The band of the bend of OH bonded to Ga (one mode per cell) at the reacting site before the step O-Si(SiCl3)Cl2* + H2O → O-Si(SiCl3)Cl(OH)* + HCl (earlier: Si2Cl6 binds at O-H and loses Cl as HCl; SiCl3 = trichlorosilyl) on amorphous InGaZnO4 with 6.9 OH per nm² (1.2 nm² cell) was studied in rev-vdW-DF2 (remark: not checked against measurements; one small patch, and a learned potential made the glass), where its infrared intensity (per cell, field normal to the surface) equals 8.6 km/mol. Within r²SCAN, an In atom (with a share of the trapped electrons; neighbours O at 2.12, 2.17, 2.25 and 2.30 Å; nearest metal In at 2.85 Å; 4.11 Å from the defect) at interstitial H (charge -1; as a hydroxyl; nearest metals Zn at 2.5 Å, In at 2.5 Å, Zn at 2.6 Å, In at 2.7 Å and Zn at 2.7 Å) in amorphous In-Zn oxide (In:Zn = 1:3) (remark: not checked against measurements; a learned potential made the glass; it may ionize in a larger cell; metals trap two of the electrons, and in HSE06 such forms are almost never as stable as charge +1; without the cell's charged background, about 0.2 eV higher per unit of positive charge; with the core hole its sign may differ) is found to have an initial-state In 1s binding-energy shift (relative to its element's mean in the defect-free film) of 0.04 eV and an initial-state In 1s binding-energy shift (relative to the same atom without the defect) of -0.02 eV. A C_O-Sn_Hf pair in monoclinic HfO2 (charge +1, spin 1/2, on the O site with 3 Hf at a mean 2.08 Å, about C1 symmetry) was studied in PBEsol on HSE06 geometries (remark: this charge is never the stable one), where its net spin on all the C atoms equals 0.63 electrons, its net spin on all the Hf atoms equals 0.12 electrons, its net spin on all the O atoms equals 0.26 electrons and its net spin on all the Sn atoms equals -0.01 electrons. Within rev-vdW-DF2, F absorbed interstitially just under the Al-terminated Al3Ti(110) surface (1.4 F atoms/nm², most stable site up to 2.15 Å deep) (remark: this method missed its lab check on pure metals) is found to have an absorption energy (F taken from gaseous HF minus ½ H2, negative if exothermic) of 0.38 eV and an energy relative to F on the surface of 1.90 eV. Within r2SCAN with HSE06 band edges, O_As in ordered AlSb0.125As0.875 (F-43m) (an ordered alloy, on the 24g site with 4 Al neighbours at a mean 2.47 Å) (remark: this method missed its lab check) is found to have a transition level above valence band (+1/-1) of 1.02 eV and a transition level below conduction band (+1/-1) of 0.63 eV. Within r²SCAN, single-layer α-In2Se3-structured Al2SSe2 with atomic planes Se/Al/S/Al/Se from the bottom up (uniform polarization reversal at fixed lattice) (remark: not checked against measurements) is found to have a switching barrier of 204.21 meV per 5-atom cell. Within HSE, an unsaturated bond on a Si atom bonded to three other Si atoms, close to the interface of HfSiO4 on Si(001) (0.6 Å into the Si from interface 1, the upper (001) face of Si against HfSiO4, total charge 0, reaction: Si• + HF → Si-F + H) (remark: one path at one site in one model; not checked against measurements) is found to have a reaction energy from separated reactants to separated products of 0.48 eV. P_In near the interface of pseudomorphic In0.5Ga0.5As on InP(001) (1.0 Å into the InP from interface 1, at a site bonded to 2 As + 2 P) was studied in HISS (remark: one site in one model; the same calculation in HSE06 missed its lab check), where its effective correlation energy U (charge +1) equals 0.19 eV and its effective correlation energy U (charge 0) equals 0.61 eV. OH⁻-induced Ge–O bond breaking in the oxidized-SiGe model compound Ge(OH)3-OSiH3 in water (1 further explicit water, etchant at 1 mol/L, associative path) was studied in DLPNO-CCSD(T)/CBS//B3LYP-D4 plus ωB97M-V/SMD solvation (remark: this method missed its lab check; the change with temperature is unreliable; with so few waters the barrier may be far off), where its log10 of the Eyring rate per bond in s⁻¹ (80 °C, 1 mol/L of etchant) equals 6.5. Within HSE, Pd_Mg in MgO (Fm-3m) (charge +1, spin 1/2, about D4h symmetry, nucleus: Mg with 6 O at 2.05 to 2.11 Å, 4.26 Å from the atom with the most spin, mean of 2 alike) is found to have a quadrupole coupling eQVzz/h of ²⁵Mg of -2.44 MHz, a field-gradient asymmetry η of 0.00, a net spin on the atom (in its Voronoi cell) of 0.009 electrons, a net s spin on the atom (in its PAW sphere) of 0.002 electrons, a net p spin on the atom (in its PAW sphere) of 0.002 electrons and a net d spin on the atom (in its PAW sphere) of 0.001 electrons. The Mn-Mn pair (Mn on Cu's site) in Al2Cu (I4/mcm) (θ phase structure, 96-site supercell, 4.84 Å apart, on lattice sites 4.79 Å apart, sharing 1 host neighbour, antiparallel moments) was studied in r²SCAN, where its change in the relaxation volume on pairing equals 0.0 Å³, its largest displacement of a host atom equals 0.03 Å, its Bader charge of Mn equals -1.82 e, its shortest Mn-Cu distance equals 2.41 Å and its displacement of Mn off the lattice site equals 0.02 Å. Cr segregant at the coincidence interface between Mo(110) and β-Si3N4(0001) (one solute atom per 1.05 nm², matched at 15:2 surface cells, rotated by 19.5°, Si3N4 strained by 3.6% and 1.5%) was studied in GGA-PBEsol (remark: the same calculation in r2SCAN missed its lab check; an idealized interface, with no sites tried inside the Si3N4; the fracture surfaces are metastable; the parted face has a broken bond, near which the guest sits; includes a transfer of charge that parted faces wouldn't have), where its Rice-Wang change in the work of separation per solute atom (negative if embrittling) (solute on the Si3N4 fracture surface) equals -1.25 eV. The reaction In-O + NH3 → In-NH2 + H-O of one molecule with one In-O bond in a-In2O3 (at one 2.16 Å bond picked as typical, with the attacked In bonded to 6 O, and the leaving O to 4 In at angles of 100°, 110° and 127° to the bond, in the product) was studied in r2SCAN+rVV10 (remark: a learned potential made the glass; other bonds change too), where its Bader charge of the attacked In equals 1.88 e, its Bader charge of the leaving O equals -1.31 e, its Bader charge of the molecule's N equals -1.36 e and its Bader charge of the transferred H equals 0.63 e. A Cl_O-Ta_Zr pair in monoclinic ZrO2 (P2_1/c) (charge +1, spin 1/2, on the O site with 3 Zr at a mean 2.09 Å, about C1 symmetry, nucleus: Ta with 6 O at 2.03 to 2.20 Å and 1 Cl at 2.37 Å, part of the defect and with the most spin) was studied in DD-PBE0 on HSE06 geometries, where its net spin on the atom (in its Voronoi cell) equals 0.621 electrons. Within rev-vdW-DF2//r2SCAN+rVV10, the reaction S(g) → S(surface) on restructured C54 TiSi2(001) with 15.3 S nm⁻² adsorbed on the initially bare surface (1.57 nm² cell) (remark: not checked against measurements; a rebuilt layer, which a real surface needn't reach) is found to have a mean reaction energy (from zero up to this coverage) of -4.50 eV. Within HSE, an Ag_Zn-N_O pair in wurtzite ZnO (P6_3mc) (in its lowest form at each charge) (remark: not checked against measurements) is found to have a change in formation energy at a hydrostatic volume change of -1.5% (charge -1, Fermi level at the valence band top) of 106 meV, a change in formation energy at a hydrostatic volume change of +1.5% (charge -1, Fermi level at the valence band top) of -105 meV, a change in formation energy at -2% biaxial strain in the (001) plane (charge -1, Fermi level at the valence band top) of 195 meV, a change in formation energy at +2% biaxial strain in the (001) plane (charge -1, Fermi level at the valence band top) of -214 meV, a change in formation energy at -1% strain under uniaxial stress along [100] in the most favourable orientation (charge -1, Fermi level at the valence band top) of 11 meV and a change in formation energy at +1% strain under uniaxial stress along [100] in the most favourable orientation (charge -1, Fermi level at the valence band top) of -47 meV.